| Compound | Case | Functional | Remark | Result |
|---|---|---|---|---|
| AlHI on the mixed aluminum/cobalt-terminated CoAl (110) surface | - | rev-vdW-DF2 | this method missed its lab check; some starts fell apart, so it may be short-lived | formation energy relative to Al(s) and HI(g) -3.15 eV |
| F_i in amorphous InGaZnO4 generated with a cooling rate of 3 K/ps | site where it relaxes to a fluoride ion in charge state -1, F coordinated to two Zn atoms at 1.97 and 2.06 Å, EF at the CBM, relative to ½F2 | DD-PBE0 | a learned potential made the glass; not checked against measurements; one site in one model | formation energy in charge state -1 -3.54 eV |
| CH3CH2CH2CH/Ir(211) | - | RPBE//rev-vdW-DF2 | the same calculation in rev-vdW-DF2 missed its lab check | formation energy referenced to gas-phase CH4 and H2 2.87 eV |
| substitutional F on the O site in amorphous In-Zn-O (In:Zn = 1:2) | site-averaged, Fermi level at the conduction band minimum (n-type limit), ½F2 and ½O2 references | HSE06 | a learned potential made the glass; not checked against measurements; some sites trap no further electrons | formation energy in charge state +1 -1.26 eV |
| cyclo[C(CHC)CH(O)CHCHCHCH] surface species on ruthenium (10-11) | - | r2SCAN+rVV10//rev-vdW-DF2 | the same calculation in rev-vdW-DF2 missed its lab check | E_f [CH4(g)/H2O(g)/H2(g) reference] 6.99 eV |
| amorphous indium gallium zinc oxide (In:Ga:Zn = 3:1:2 in atomic ratio) with interstitial hydrogen | averaged over sites, EF = CBM, ½H2 reference | DD-PBE0 | a learned potential made the glass; not checked against measurements | formation energy in charge state +1 -0.65 eV; ΔEf for q = -1, considering only hydridic H for q = -1 0.90 eV |
| amorphous indium gallium zinc oxide (In:Ga:Zn = 5:1:3 in atomic ratio) with interstitial oxygen | at a site where it rests at charge 0 as a peroxide ion, with O bonded to In at 2.17 Å, In at 2.21 Å, and O bonded to Zn at 2.00 Å, Zn at 2.07 Å, Zn at 2.19 Å, Fermi level at the conduction band minimum, against ½O2 | HSE06 | a learned potential made the glass; not checked against measurements, and a related check on crystals missed; a single hole may be bound too weakly; one site in one model | formation energy in charge state -1 0.01 eV |
| oxygen vacancy near the Al2O3/GaN(0001) interface | 1.7 Å into amorphous Al2O3 from interface 2 (N face, (000-1), of GaN), site bonded to 3 Al, EF at the GaN VBM, relative to O2 molecules | HSE06 | one site in one model; a lower structure may be missing; not checked against measurements | defect formation energy in charge state +2 1.53 eV |
| nitrogen-on-oxygen substitutional defect in amorphous indium-gallium-zinc oxide (In:Ga:Zn molar ratio of 1:4:1) | site: O, original coordination: 3 Ga (1.80, 1.81, 2.03 Å), Fermi level: CBM, reference states: ½N2 and ½O2 | HISS | a learned potential made the glass; not checked against measurements, and a related check on crystals missed; a single hole may be bound too weakly; one site in one model | formation energy in charge state 0 4.77 eV |
| oxygen interstitial close to the amorphous HfO2/amorphous In3GaZn2O8 interface | 2.8 Å into the amorphous HfO2 from interface 1, bonded to 3 Hf + 1 O at charge +2, bonded to 3 Hf at charge -2, Fermi level at the VBM of amorphous In3GaZn2O8, against O2 molecules | r2SCAN | one site in one model; the defect moves or rebonds away from this site; not checked against measurements | defect formation energy in charge state 0 0.61 eV; defect formation energy in charge state -1 0.92 eV |
| cyclo[CH2CH2CH2CHCHCH] surface species on molybdenum (111) | - | optB88-vdW//rev-vdW-DF2 | the same calculation in rev-vdW-DF2 missed its lab check | formation energy referenced to gas-phase CH4 and H2 3.95 eV |
| interstitial O in amorphous In-Zn oxide (In:Zn = 1:1) | at a site where it rests at charge 0 as a peroxide ion, with O bonded to Zn at 2.16 Å, In at 2.18 Å, In at 2.30 Å, and O bonded to Zn at 2.16 Å, In at 2.16 Å, In at 2.39 Å, Fermi level at the conduction band minimum, against ½O2 | HSE06 (relaxed in HSE06) | a learned potential made the glass; not checked against measurements, and a related check on crystals missed; one site in one model; a lower form of another sort isn't counted | formation energy in charge state -1 0.82 eV |